First-principles data

PBE run on C3Nb2Ta (C2/m), C2/m atomic arrangement with 39% mixed pairs (remark: doubtful: it includes the strain energy of another functional's geometry) finished: configurational energy relative to the ordered C2/m structure containing 44% unlike pairs = 0.305 meV atom⁻¹
PBEsol run on InN3Sc2 (C2/m), C2/m atomic arrangement with 50% mixed pairs (remark: doubtful: it includes the strain energy of another functional's geometry) finished: configurational energy relative to the ordered C2/m structure containing 44% unlike pairs = 5.849 meV atom⁻¹
r²SCAN+rVV10 run on MoTaW2 (C2/m), C2/m atomic arrangement with 67% mixed pairs (remark: doubtful: it includes the strain energy of another functional's geometry) finished: configurational energy relative to the ordered C2/m structure containing 44% unlike pairs = -9.725 meV atom⁻¹
TPSS run on CN2Zr3 (P-3m1) (remark: doubtful: it includes the strain energy of another functional's geometry) finished: configurational energy relative to the ordered C2/m structure containing 44% unlike pairs = 8.861 meV atom⁻¹